First-principles data

According to LAK on r2SCAN geometries, zinc-blende SiC (3C, F-43m) with 6.25% Sb substitution on the Si sublattice (3.0×10²¹ dopants/cm³) (neutral dopants in a periodic supercell, undoped r2SCAN lattice parameters, without SOC) (remark: not checked against measurements) has an EV(doped) − EV(undoped) with the host cores aligned of -0.114 eV, a retained spectral weight at the valence band maximum (VBM) of 97 %, an atom-projected weight of Sb at the valence band edge EV of 3.3 %, an EC(doped) − EC(undoped) with the host cores aligned of -0.238 eV, a Bloch spectral weight of the CB edge of 98 % and a CBM weight on Sb of 14 %. At the LAK on r2SCAN geometries level, Si3Ge in the P-4m2 structure with 2.08% substitution of Si by C (7.5×10²⁰ cm⁻³) (ordered alloy, periodic array of neutral dopants, site beside 4 Si, at the undoped r2SCAN lattice, site symmetry -42m, no spin-orbit coupling) (remark: not checked against measurements; another form is close in energy, and other methods may prefer it) shows an EV(doped) − EV(undoped) with the host cores aligned of -0.002 eV, a retained spectral weight at the valence band maximum (VBM) of 96 %, an atom-projected weight of C at the valence band edge EV of 1.5 %, an EC(doped) − EC(undoped) with the host cores aligned of -0.016 eV, a Bloch spectral weight of the CB edge of 97 % and a CBM weight on C of 0.0 %. At the HSE06 on r2SCAN geometries level, ZnO (P63mc) with Sr on 2.78% of the Zn sites (1.2×10²¹ cm⁻³) (periodic array of neutral dopants, at the undoped r2SCAN lattice, no spin-orbit coupling) (remark: not checked against measurements) shows an EV(doped) − EV(undoped) with the host cores aligned of 0.009 eV, a retained spectral weight at the valence band maximum (VBM) of 94 %, an atom-projected weight of Sr at the valence band edge EV of 0.2 %, an EC(doped) − EC(undoped) with the host cores aligned of 0.082 eV, a Bloch spectral weight of the CB edge of 95 % and a CBM weight on Sr of 0.7 %. According to HSE06 on r2SCAN+rVV10 geometries, Cl-substituted 2H-MoSe2 (P63/mmc, 6.25% of the Se sublattice, 2.0×10²¹ dopants/cm³) (layered bulk, periodic dopants (q = 0), undoped r2SCAN+rVV10 cell, w/o SOC) (remark: not checked against measurements; its carriers are neither clearly free nor bound) has an EV(doped) − EV(undoped) with the host cores aligned of -0.075 eV, a retained spectral weight at the valence band maximum (VBM) of 96 %, an atom-projected weight of Cl at the valence band edge EV of 0.5 % and a VBM spin splitting (minority − majority) of 0.129 eV. At the r2SCAN level, zinc-blende SiC (3C, F-43m) with 3.7% As substitution on the C sublattice (1.8×10²¹ dopants/cm³) (neutral dopants in a periodic supercell, undoped r2SCAN lattice parameters, without SOC) (remark: not checked against measurements) shows an EV(doped) − EV(undoped) with the host cores aligned of 0.119 eV, a retained spectral weight at the valence band maximum (VBM) of 82 %, an atom-projected weight of As at the valence band edge EV of 13 %, an EC(doped) − EC(undoped) with the host cores aligned of -0.142 eV, a Bloch spectral weight of the CB edge of 97 % and a CBM weight on As of 3.0 %. At the r2SCAN level, InP (F-43m) at a substitutional C doping level of 7.3×10²⁰ cm⁻³ (P-site dopant fraction x = 3.7%) (neutral dopants in a periodic supercell, lattice constants fixed at the undoped r2SCAN+rVV10 values, without SOC) (remark: not checked against measurements) shows an EV(doped) − EV(undoped) with the host cores aligned of 0.049 eV, a retained spectral weight at the valence band maximum (VBM) of 99 %, an atom-projected weight of C at the valence band edge EV of 3.2 %, an EC(doped) − EC(undoped) with the host cores aligned of -0.097 eV, a Bloch spectral weight of the CB edge of 93 % and a CBM weight on C of 3.7 %. According to TASK on r2SCAN geometries, SiGe (F-43m) at a substitutional C doping level of 7.3×10²⁰ cm⁻³ (Ge-site dopant fraction x = 3.12%) (ordered alloy, periodic dopants in charge state q = 0, undoped lattice parameters from r2SCAN, w/o SOC) (remark: not checked against measurements) has an EV(doped) − EV(undoped) with the host cores aligned of -0.017 eV, a retained spectral weight at the valence band maximum (VBM) of 96 %, an atom-projected weight of C at the valence band edge EV of 1.2 %, an EC(doped) − EC(undoped) with the host cores aligned of -0.063 eV, a Bloch spectral weight of the CB edge of 81 % and a CBM weight on C of 1.9 %. At the LAK on r2SCAN geometries level, monoclinic β-Ga2O3 (C2/m) with 1.67% of the Ga atoms replaced by Zr (6.3×10²⁰ cm⁻³) (neutral dopant in a periodic supercell, site coordinated by 6 O, undoped r2SCAN lattice parameters, without SOC) (remark: not checked against measurements) shows an EV(doped) − EV(undoped) with the host cores aligned of -0.028 eV, a retained spectral weight at the valence band maximum (VBM) of 97 %, an atom-projected weight of Zr at the valence band edge EV of 0.0 %, an EC(doped) − EC(undoped) with the host cores aligned of 0.028 eV, a Bloch spectral weight of the CB edge of 98 % and a CBM weight on Zr of 0.4 %. According to HSE06 on r2SCAN geometries, Ge (Fd-3m) with Bi on 0.781% of the Ge sites (3.4×10²⁰ cm⁻³) (periodic array of neutral dopants, at the undoped r2SCAN lattice, no spin-orbit coupling, conduction band edge taken at L) (remark: not checked against measurements) has an EV(doped) − EV(undoped) with the host cores aligned of -0.024 eV, a retained spectral weight at the valence band maximum (VBM) of 100 %, an atom-projected weight of Bi at the valence band edge EV of 1.0 %, an EC(doped) − EC(undoped) with the host cores aligned of -0.061 eV, a Bloch spectral weight of the CB edge of 96 % and a CBM weight on Bi of 1.9 %. At the r2SCAN level, Al-substituted 4H-SiC (P63mc, dopant concentration 7.6×10²⁰ cm⁻³, 1.56% of C positions) (ordered neutral h-site dopants, 4 Si neighbors, undoped-host lattice (r2SCAN), site sym. 3m, w/o SOC) (remark: not checked against measurements; another form is close in energy, and other methods may prefer it) shows an EV(doped) − EV(undoped) with the host cores aligned of -0.119 eV, a retained spectral weight at the valence band maximum (VBM) of 82 %, an atom-projected weight of Al at the valence band edge EV of 0.6 %, a VBM spin splitting (minority − majority) of 0.015 eV, an EC(doped) − EC(undoped) with the host cores aligned of -0.006 eV and a Bloch spectral weight of the CB edge of 96 %. At the LAK on r2SCAN geometries level, SiGe (F-43m) at a substitutional Ga doping level of 2.2×10²⁰ cm⁻³ (Ge-site dopant fraction x = 0.926%) (ordered alloy, periodic dopants in charge state q = 0, undoped lattice parameters from r2SCAN, w/o SOC) (remark: not checked against measurements) shows an EV(doped) − EV(undoped) with the host cores aligned of 0.043 eV, a retained spectral weight at the valence band maximum (VBM) of 97 %, an atom-projected weight of Ga at the valence band edge EV of 1.6 %, an EC(doped) − EC(undoped) with the host cores aligned of 0.017 eV, a Bloch spectral weight of the CB edge of 99 % and a CBM weight on Ga of 0.3 %. At the LAK on r2SCAN geometries level, Si3Ge in the P-4m2 structure with 6.25% substitution of Ge by Sb (7.5×10²⁰ cm⁻³) (ordered alloy, periodic dopants in charge state q = 0, undoped lattice parameters from r2SCAN, w/o SOC) (remark: not checked against measurements) shows an EV(doped) − EV(undoped) with the host cores aligned of -0.044 eV, a retained spectral weight at the valence band maximum (VBM) of 100 %, an atom-projected weight of Sb at the valence band edge EV of 2.6 %, an EC(doped) − EC(undoped) with the host cores aligned of -0.115 eV, a Bloch spectral weight of the CB edge of 95 % and a CBM weight on Sb of 6.4 %. At the TASK on r2SCAN geometries level, GaAs (F-43m) at a substitutional Ge doping level of 3.4×10²⁰ cm⁻³ (As-site dopant fraction x = 1.56%) (neutral dopants in a periodic supercell, undoped r2SCAN lattice parameters, without SOC) (remark: not checked against measurements) shows an EV(doped) − EV(undoped) with the host cores aligned of 0.088 eV, a retained spectral weight at the valence band maximum (VBM) of 92 %, an atom-projected weight of Ge at the valence band edge EV of 4.9 %, an EC(doped) − EC(undoped) with the host cores aligned of 0.036 eV, a Bloch spectral weight of the CB edge of 98 % and a CBM weight on Ge of 0.4 %. According to r2SCAN, diamond-cubic Ge (Fd-3m) with 3.12% of its atoms replaced by C (1.4×10²¹ cm⁻³) (neutral dopants in a periodic supercell, undoped r2SCAN lattice parameters, without SOC, CBM taken at L) (remark: not checked against measurements; the doped cell is a semimetal) has an EV(doped) − EV(undoped) with the host cores aligned of -0.046 eV, a retained spectral weight at the valence band maximum (VBM) of 93 %, an atom-projected weight of C at the valence band edge EV of 2.6 %, an EC(doped) − EC(undoped) with the host cores aligned of -0.166 eV, a Bloch spectral weight of the CB edge of 90 % and a CBM weight on C of 2.5 %. At the LAK on r2SCAN geometries level, ZnO (P63mc) with I on 6.25% of the O sites (2.6×10²¹ cm⁻³) (periodic array of neutral dopants, at the undoped r2SCAN lattice, no spin-orbit coupling) (remark: not checked against measurements) shows an EV(doped) − EV(undoped) with the host cores aligned of 0.107 eV, a retained spectral weight at the valence band maximum (VBM) of 65 %, an atom-projected weight of I at the valence band edge EV of 15 %, an EC(doped) − EC(undoped) with the host cores aligned of -0.015 eV, a Bloch spectral weight of the CB edge of 84 % and a CBM weight on I of 1.7 %. At the HSE06 on r2SCAN geometries level, zinc-blende SiC (3C, F-43m) with 3.7% P substitution on the C sublattice (1.8×10²¹ dopants/cm³) (neutral dopants in a periodic supercell, undoped r2SCAN lattice parameters, without SOC) (remark: not checked against measurements) shows an EV(doped) − EV(undoped) with the host cores aligned of 0.010 eV, a retained spectral weight at the valence band maximum (VBM) of 95 %, an atom-projected weight of P at the valence band edge EV of 7.1 %, an EC(doped) − EC(undoped) with the host cores aligned of -0.196 eV, a Bloch spectral weight of the CB edge of 99 % and a CBM weight on P of 3.7 %. At the LAK on r2SCAN geometries level, SiGe (F-43m) at a substitutional P doping level of 8.7×10²⁰ cm⁻³ (Ge-site dopant fraction x = 3.7%) (ordered alloy, periodic dopants in charge state q = 0, undoped lattice parameters from r2SCAN, w/o SOC) (remark: not checked against measurements) shows an EV(doped) − EV(undoped) with the host cores aligned of -0.066 eV, a retained spectral weight at the valence band maximum (VBM) of 98 %, an atom-projected weight of P at the valence band edge EV of 1.0 %, an EC(doped) − EC(undoped) with the host cores aligned of -0.084 eV, a Bloch spectral weight of the CB edge of 96 % and a CBM weight on P of 4.6 %. According to LAK on r2SCAN+rVV10 geometries, niobium-doped 2H-WS2 (P63/mmc) at a doping level of 5.7×10²⁰ atoms/cm³ (3.12% W-site substitution) (layered bulk, periodic dopants (q = 0), undoped r2SCAN+rVV10 cell, w/o SOC) (remark: not checked against measurements) has an EV(doped) − EV(undoped) with the host cores aligned of 0.067 eV, a retained spectral weight at the valence band maximum (VBM) of 97 %, an atom-projected weight of Nb at the valence band edge EV of 3.0 %, an EC(doped) − EC(undoped) with the host cores aligned of 0.028 eV, a Bloch spectral weight of the CB edge of 98 % and a CBM weight on Nb of 0.7 %. At the HSE06 on r2SCAN geometries level, InAs (F-43m) at a substitutional Tl doping level of 5.6×10²⁰ cm⁻³ (In-site dopant fraction x = 3.12%) (neutral dopants in a periodic supercell, lattice constants fixed at the undoped r2SCAN+rVV10 values, without SOC) (remark: not checked against measurements) shows an EV(doped) − EV(undoped) with the host cores aligned of 0.015 eV, a retained spectral weight at the valence band maximum (VBM) of 100 %, an atom-projected weight of Tl at the valence band edge EV of 1.0 %, an EC(doped) − EC(undoped) with the host cores aligned of -0.038 eV, a Bloch spectral weight of the CB edge of 99 % and a CBM weight on Tl of 2.4 %. According to HSE06 on r2SCAN geometries, heavily oxygen-doped InP (F-43m, 1.2×10²¹ dopant atoms/cm³ on 6.25% of the phosphorus sites) (neutral dopants in a periodic supercell, lattice constants fixed at the undoped r2SCAN+rVV10 values, without SOC) (remark: not checked against measurements; its carriers are neither clearly free nor bound) has an EV(doped) − EV(undoped) with the host cores aligned of -0.123 eV, a retained spectral weight at the valence band maximum (VBM) of 88 % and an atom-projected weight of O at the valence band edge EV of 1.7 %. At the HSE06 on r2SCAN geometries level, heavily thallium-doped InAs (F-43m, 1.1×10²¹ dopant atoms/cm³ on 6.25% of the indium sites) (neutral dopants in a periodic supercell, lattice constants fixed at the undoped r2SCAN+rVV10 values, without SOC) (remark: not checked against measurements) shows an EV(doped) − EV(undoped) with the host cores aligned of 0.030 eV, a retained spectral weight at the valence band maximum (VBM) of 99 %, an atom-projected weight of Tl at the valence band edge EV of 1.9 %, an EC(doped) − EC(undoped) with the host cores aligned of -0.070 eV, a Bloch spectral weight of the CB edge of 99 % and a CBM weight on Tl of 4.3 %. According to r2SCAN, Ge (Fd-3m) with As on 1.85% of the Ge sites (8.1×10²⁰ cm⁻³) (periodic array of neutral dopants, at the undoped r2SCAN lattice, no spin-orbit coupling, conduction band edge taken at L) (remark: not checked against measurements) has an EV(doped) − EV(undoped) with the host cores aligned of -0.067 eV, a retained spectral weight at the valence band maximum (VBM) of 99 %, an atom-projected weight of As at the valence band edge EV of 1.5 %, an EC(doped) − EC(undoped) with the host cores aligned of -0.122 eV, a Bloch spectral weight of the CB edge of 92 % and a CBM weight on As of 4.9 %. According to HSE06 on r2SCAN geometries, 3C-SiC (space group F-43m) with 1.56% of the C atoms replaced by As (7.6×10²⁰ cm⁻³) (neutral dopants in a periodic supercell, undoped r2SCAN lattice parameters, without SOC) (remark: not checked against measurements) has an EV(doped) − EV(undoped) with the host cores aligned of 0.029 eV, a retained spectral weight at the valence band maximum (VBM) of 93 %, an atom-projected weight of As at the valence band edge EV of 4.8 %, an EC(doped) − EC(undoped) with the host cores aligned of -0.091 eV, a Bloch spectral weight of the CB edge of 99 % and a CBM weight on As of 1.4 %. According to r2SCAN, In2O3 (Ia-3) with Y on 3.12% of the In sites (9.5×10²⁰ cm⁻³) (periodic array of neutral dopants, site beside 6 O, at the undoped r2SCAN lattice, site symmetry 2, no spin-orbit coupling) (remark: not checked against measurements; another form is close in energy, and other methods may prefer it) has an EV(doped) − EV(undoped) with the host cores aligned of -0.015 eV, a retained spectral weight at the valence band maximum (VBM) of 97 %, an atom-projected weight of Y at the valence band edge EV of 0.2 %, an EC(doped) − EC(undoped) with the host cores aligned of 0.099 eV, a Bloch spectral weight of the CB edge of 96 % and a CBM weight on Y of 0.7 %. At the TASK on r2SCAN geometries level, GaAs (F-43m) at a substitutional Te doping level of 6.9×10²⁰ cm⁻³ (As-site dopant fraction x = 3.12%) (neutral dopants in a periodic supercell, undoped r2SCAN lattice parameters, without SOC) (remark: not checked against measurements) shows an EV(doped) − EV(undoped) with the host cores aligned of -0.057 eV, a retained spectral weight at the valence band maximum (VBM) of 99 %, an atom-projected weight of Te at the valence band edge EV of 2.8 %, an EC(doped) − EC(undoped) with the host cores aligned of -0.047 eV, a Bloch spectral weight of the CB edge of 97 % and a CBM weight on Te of 0.6 %. According to TASK on r2SCAN geometries, Si3Ge (P-4m2) with Te on 6.25% of the Ge sites (7.5×10²⁰ cm⁻³) (ordered alloy, periodic array of neutral dopants, at the undoped r2SCAN lattice, no spin-orbit coupling) (remark: not checked against measurements) has an EV(doped) − EV(undoped) with the host cores aligned of -0.094 eV, a retained spectral weight at the valence band maximum (VBM) of 98 %, an atom-projected weight of Te at the valence band edge EV of 2.6 %, an EC(doped) − EC(undoped) with the host cores aligned of -0.389 eV, a Bloch spectral weight of the CB edge of 82 % and a CBM weight on Te of 8.0 %. According to TASK on r2SCAN geometries, R3m InGaZnO4 with Ti substituted for 6.25% of the Zn atoms (7.7×10²⁰ cm⁻³) (crystal with separate Ga and Zn layers, neutral dopants in a periodic supercell, undoped r2SCAN lattice parameters, without SOC) (remark: not checked against measurements) has an EV(doped) − EV(undoped) with the host cores aligned of -0.073 eV, a retained spectral weight at the valence band maximum (VBM) of 80 %, an atom-projected weight of Ti at the valence band edge EV of 0.2 %, an EC(doped) − EC(undoped) with the host cores aligned of -0.063 eV, a Bloch spectral weight of the CB edge of 99 % and a CBM weight on Ti of 0.3 %. At the LAK on r2SCAN geometries level, Bi-doped Si (Fd-3m, 9.2×10²⁰ cm⁻³, 1.85 at.% substitutional Bi) (neutral dopants in a periodic supercell, undoped r2SCAN lattice parameters, without SOC) (remark: not checked against measurements) shows an EV(doped) − EV(undoped) with the host cores aligned of -0.014 eV, a retained spectral weight at the valence band maximum (VBM) of 98 %, an atom-projected weight of Bi at the valence band edge EV of 5.0 %, an EC(doped) − EC(undoped) with the host cores aligned of -0.093 eV, a Bloch spectral weight of the CB edge of 91 % and a CBM weight on Bi of 6.0 %. At the HSE06 on r2SCAN geometries level, 4H-SiC (P63mc) with Sn on 2.08% of the Si sites (1.0×10²¹ cm⁻³) (periodic array of neutral dopants, site beside 4 C (hexagonal), at the undoped r2SCAN lattice, site symmetry 3m, no spin-orbit coupling) (remark: not checked against measurements; another form is close in energy, and other methods may prefer it) shows an EV(doped) − EV(undoped) with the host cores aligned of 0.001 eV, a retained spectral weight at the valence band maximum (VBM) of 97 %, an atom-projected weight of Sn at the valence band edge EV of 1.5 %, an EC(doped) − EC(undoped) with the host cores aligned of 0.011 eV, a Bloch spectral weight of the CB edge of 98 % and a CBM weight on Sn of 1.9 %. According to LAK on r2SCAN geometries, N-doped diamond (Fd-3m) with [N] = 1.4×10²¹ cm⁻³ (0.781 at.% on C sites) (periodically repeated neutral impurity with 3m point symmetry, at the pure host's r2SCAN lattice constants, SOC not included) (remark: not checked against measurements) has an EV(doped) − EV(undoped) with the host cores aligned of -0.008 eV, a retained spectral weight at the valence band maximum (VBM) of 97 %, an atom-projected weight of N at the valence band edge EV of 2.2 %, a VBM spin splitting (minority − majority) of 0.023 eV, an EC(doped) − EC(undoped) with the host cores aligned of -0.068 eV and a Bloch spectral weight of the CB edge of 77 %. At the HSE06 on r2SCAN geometries level, β-Ga2O3 (C2/m) with Mo on 4.17% of the Ga sites (1.6×10²¹ cm⁻³) (periodic array of neutral dopants, site beside 6 O, at the undoped r2SCAN lattice, no spin-orbit coupling) (remark: not checked against measurements) shows an EV(doped) − EV(undoped) with the host cores aligned of -0.032 eV, a retained spectral weight at the valence band maximum (VBM) of 98 %, an atom-projected weight of Mo at the valence band edge EV of 0.1 %, a VBM spin splitting (minority − majority) of 0.028 eV, an EC(doped) − EC(undoped) with the host cores aligned of 0.128 eV and a Bloch spectral weight of the CB edge of 97 %. According to TASK on r2SCAN geometries, SiGe (F-43m) with C on 1.56% of the Ge sites (3.7×10²⁰ cm⁻³) (ordered alloy, periodic array of neutral dopants, at the undoped r2SCAN lattice, no spin-orbit coupling) (remark: not checked against measurements) has an EV(doped) − EV(undoped) with the host cores aligned of -0.008 eV, a retained spectral weight at the valence band maximum (VBM) of 98 %, an atom-projected weight of C at the valence band edge EV of 0.5 %, an EC(doped) − EC(undoped) with the host cores aligned of -0.040 eV, a Bloch spectral weight of the CB edge of 87 % and a CBM weight on C of 1.5 %.